{"formula": "tetragonal rutile SnO₂", "case": "Zn_{Sn}–Nb_{Sn} pair, charge 0, spin 1/2, about Cs symmetry, nucleus: Sn with 6 O at 2.04 to 2.09 Å, 4.82 Å from the atom with the most spin, mean of 2 alike", "xc": "hybrid DFT (HSE06)", "remark": "the isotropic part lacks core polarization", "isotropic ¹¹⁹Sn hyperfine coupling constant A_iso [MHz]": 13.0, "A_dip(¹¹⁹Sn) (A∥ = A_iso + 2A_dip) [MHz]": -0.85}